First-principles data

r2SCAN+rVV10 gives KCuZrTe2S (Cmcm) a Cu 3d projected DOS at the Fermi level (states/eV per Cu atom) of 0.014, a Zr 4d projected DOS at the Fermi level (states/eV per Zr atom) of 0.096, a Te 5s projected DOS at the Fermi level (states/eV per Te atom) of 0.00, a Te 5p projected DOS at the Fermi level (states/eV per Te atom) of 0.023 and a S 3p projected DOS at the Fermi level (states/eV per S atom) of 0.011.
r2SCAN gives Mg<sub>3</sub>Ni<sub>9</sub>GeC<sub>2</sub> (P-3m1, #164) a Ni 3d projected DOS at the Fermi level (states/eV per Ni atom) of 0.29, a Ge 4s projected DOS at the Fermi level (states/eV per Ge atom) of 0.002, a Ge 4p projected DOS at the Fermi level (states/eV per Ge atom) of 0.23 and a C 2p projected DOS at the Fermi level (states/eV per C atom) of 0.16.
r2SCAN predicts that Ti<sub>3</sub>Rh<sub>2</sub>In<sub>3</sub> (P-62m, #189) has a Ti 3d projected DOS at the Fermi level (states/eV per Ti atom) of 0.67, a Rh 4d projected DOS at the Fermi level (states/eV per Rh atom) of 0.31, an In 5s projected DOS at the Fermi level (states/eV per In atom) of 0.023 and an In 5p projected DOS at the Fermi level (states/eV per In atom) of 0.14.
r2SCAN gives Ag<sub>4</sub>Ga<sub>3</sub> (R-3, #148) an Ag 4d projected DOS at the Fermi level (states/eV per Ag atom) of 0.058, a Ga 4s projected DOS at the Fermi level (states/eV per Ga atom) of 0.097 and a Ga 4p projected DOS at the Fermi level (states/eV per Ga atom) of 0.38.
r2SCAN predicts that Zr<sub>4</sub>Pd<sub>7</sub>Ga<sub>6</sub> (Im-3m, #229) has a Zr 4d projected DOS at the Fermi level (states/eV per Zr atom) of 1.12, a Pd 4d projected DOS at the Fermi level (states/eV per Pd atom) of 0.34, a Ga 4s projected DOS at the Fermi level (states/eV per Ga atom) of 0.058 and a Ga 4p projected DOS at the Fermi level (states/eV per Ga atom) of 0.21.
r2SCAN predicts that Zr<sub>2</sub>Co<sub>2</sub>Al (Cmmm, #65) has a Zr 4d projected DOS at the Fermi level (states/eV per Zr atom) of 0.52, a Co 3d projected DOS at the Fermi level (states/eV per Co atom) of 0.40 and an Al 3p projected DOS at the Fermi level (states/eV per Al atom) of 0.26.
r2SCAN predicts that NpNi<sub>2</sub>Ge<sub>2</sub> (I4/mmm, #139) has a Np 6d projected DOS at the Fermi level (states/eV per Np atom) of 0.65, a Np 5f projected DOS at the Fermi level (states/eV per Np atom) of 0.50, a Ni 3d projected DOS at the Fermi level (states/eV per Ni atom) of 0.82, a Ge 4s projected DOS at the Fermi level (states/eV per Ge atom) of 0.035 and a Ge 4p projected DOS at the Fermi level (states/eV per Ge atom) of 0.32.
r2SCAN gives RhCu<sub>2</sub>Zn<sub>6</sub> (C2/m, #12) a Rh 4d projected DOS at the Fermi level (states/eV per Rh atom) of 0.49, a Cu 3d projected DOS at the Fermi level (states/eV per Cu atom) of 0.072 and a Zn 3d projected DOS at the Fermi level (states/eV per Zn atom) of 0.006.